First-principles data

Compound	System	Functional	Remark	Result
bare Ru(0001)	tricarbonyl(2,3-dimethylbutadiene)ruthenium adsorbed on a full inhibitor layer of butylphosphonic acid (bound by BuPO3H2 → PC4H10O3* + ½ H2; 5.7 per nm²), less one molecule per cell,, 1.57 nm² cell, gas at 10 Pa	transition-state theory on r2SCAN+rVV10	not checked against measurements; the reference layer relaxed to a lower form; with estimated vibrations	log10 θ_mol,eq (fractional, non-reactive) at 250 °C -11.1
TiN (100), bare	MoO2Cl2 adsorbed on a full inhibitor layer of acetic acid (bound by AcOH → C2H3O2* + ½ H2; 5.6 per nm²), 1.78 nm² supercell, gas pressure 10 Pa	transition-state theory on optB88-vdW//r2SCAN+rVV10	not checked against measurements; the adsorbed precursor is ionized, so this holds only at about one per cell; with estimated vibrations	log10 θ_mol,eq (fractional, non-reactive) at 400 °C -7.4
dried non-crystalline SiO₂ featuring exposed, strained Si sites and free OH groups at an areal density of 1.4 nm⁻²	HfCl4 adsorbed on a full inhibitor layer of aniline (bound by aniline → C6H6N* + H*; 1.4 per nm²), less one molecule per cell,, 1.45 nm² supercell, gas pressure 10 Pa	transition-state theory on rev-vdW-DF2//r2SCAN+rVV10	not checked against measurements; one patch of a glass that a learned potential made; the slab has a lower form; with estimated vibrations	log10 θ_mol,eq (fractional, non-reactive) at 250 °C -2.4
clean copper (111) surface	RuO4 adsorbed on a full inhibitor layer of acetylacetone (enol) (bound by Hacac → C5H7O2* + ½ H2; 2.7 per nm²), less one molecule per cell,, 1.48 nm² supercell, gas pressure 10 Pa	transition-state theory on optB88-vdW//r2SCAN+rVV10	not checked against measurements; the inhibitors move aside, over an unknown barrier; with estimated vibrations	log10 θ_mol,eq (fractional, non-reactive) at 250 °C 0.0
amorphous HfO2 with 6.7 OH per nm²	(tert-butyl)phosphine adsorbed, 1.19 nm² cell, gas at 10 Pa	transition-state theory on rev-vdW-DF2//r2SCAN+rVV10	not checked against measurements; one patch of a glass that a learned potential made	log10 θ_mol,eq (fractional, non-reactive) at 250 °C -5.3
bare WC(0001), ending in W	bis(ethylcyclopentadienyl)ruthenium adsorbed, 0.88 nm² cell, gas at 10 Pa	transition-state theory on optB88-vdW//r2SCAN+rVV10	not checked against measurements; crowded by its periodic images; the adsorbed molecule has a nearly broken bond	log10 θ_mol,eq (fractional, non-reactive) at 250 °C 0.0
amorphous Al2O3 with 7.2 OH per nm²	MoO2Cl2 adsorbed on a full inhibitor layer of trichloro(propyl)silane (bound by Si(nPr)Cl3 + H* → SiC3H7Cl2* + HCl; 2.7 per nm²), 1.11 nm² cell, gas at 10 Pa	transition-state theory on ωB97M-V//r2SCAN+rVV10	not checked against measurements; one patch of a glass that a learned potential made; the slab has a lower form; with estimated vibrations	log10 θ_mol,eq (fractional, non-reactive) at 400 °C -7.7
amorphous Si₃N₄ with surface densities of 4.3 NH₂ and 4.3 NH per nm²	tetraisopropoxohafnium adsorbed, 2.33 nm² supercell, gas pressure 10 Pa	transition-state theory on rev-vdW-DF2//r2SCAN+rVV10	not checked against measurements; one patch of a glass that a learned potential made; the slab has a lower form	log10 θ_mol,eq (fractional, non-reactive) at 250 °C -3.9
clean tungsten (110) surface	tetrakis(tert-butoxo)hafnium adsorbed on a full inhibitor layer of butanethiol (bound by BuSH → C4H9* + S* + ½ H2; 2.7 per nm²), less one molecule per cell,, 1.48 nm² supercell, gas pressure 10 Pa	transition-state theory on optB88-vdW//r2SCAN+rVV10	not checked against measurements; with estimated vibrations	log10 θ_mol,eq (fractional, non-reactive) at 250 °C -3.0
NiAl (110), bare	MoCl5 adsorbed, 0.92 nm² supercell, gas pressure 10 Pa	transition-state theory on rev-vdW-DF2//r2SCAN+rVV10	not checked against measurements	log10 θ_mol,eq (fractional, non-reactive) at 250 °C 0.0